First-principles data

| crystal | space group | case | theory | remark | result |
|---|---|---|---|---|---|
| TiRuGe | Ima2 | - | r2SCAN+SOC | The undoped crystal's own electrons and holes change the coefficient by 10 μV/K or more up to 10²¹ per cm³ at 300 K, up to 10²¹ at 600 K and up to 10²¹ at 900 K, and the second set's often at heavier doping and lower temperature too. Those values, of which some even have their sign reversed, hang on the overlap, and on giving electrons and holes the same relaxation time. HSE06 gives these bands no gap | undoped Seebeck coefficient (c, 300 K) 24 μV/K; undoped Seebeck coefficient (c, 600 K) 29 μV/K; undoped Seebeck coefficient (c, 900 K) 23 μV/K |
| CaLaAgF6 | P3 | hole transport | HSE06+SOC | The holes are so heavy that they may hop rather than move in bands, which the calculation assumes | highest power factor over relaxation time (300 K) 3.8 ×10¹⁰ W/(m K² s); highest power factor over relaxation time (600 K) 3.0 ×10¹⁰ W/(m K² s); highest power factor over relaxation time (900 K) 2.5 ×10¹⁰ W/(m K² s) |
| Ba2LaAlS5 | Cmc2_1 | - | r2SCAN+rVV10 and r2SCAN | signs depend on the cell's orientation | piezoelectric stress coefficient (e15) 0.04 C/m²; piezoelectric stress coefficient (e24) 0.07 C/m²; piezoelectric stress coefficient (e31) -0.03 C/m²; piezoelectric stress coefficient (e32) 0.20 C/m²; piezoelectric stress coefficient (e33) -0.05 C/m² |
| SrFeRuO6 | P312 | - | r2SCAN+U and HSE06 | - | electronic permittivity 6.57; ionic permittivity 11.7; refractive index 2.56; birefringence 0.976; reflectance below the gap 0.192; electronic polarisability 18.3 Å³ per formula unit |
| Rh2O3(II)-type indium(III) oxide | - | hole transport | HSE06+SOC | - | Seebeck coefficient at 600 K (doping 1e+18 per cm³) 889 μV/K; Seebeck coefficient at 600 K (doping 1e+19 per cm³) 691 μV/K; Seebeck coefficient at 600 K (doping 1e+20 per cm³) 493 μV/K; Seebeck coefficient at 600 K (doping 1e+21 per cm³) 295 μV/K |
| Sr2YCu2AlO7 | Ima2 | - | r2SCAN meta-GGA | - | spontaneous polarisation 25.1 μC/cm²; switching barrier upper bound 72.0 meV/atom; polar well depth upper bound 72.0 meV/atom; ideal switching field upper bound 57.6 MV/cm; non-polar reference's energy above the crystal 72.0 meV/atom |
| CaMgGeO4 | Pnma | T/K = 600 | r2SCAN meta-GGA | - | lattice thermal conductivity (a) 2.6 W/(m K); lattice thermal conductivity (b) 3.8 W/(m K); lattice thermal conductivity (c) 4.0 W/(m K) |
| CaMgSe2 | P4/mmm | - | r2SCAN meta-GGA | - | isochoric specific heat at 298 K 0.427 J/(g K) |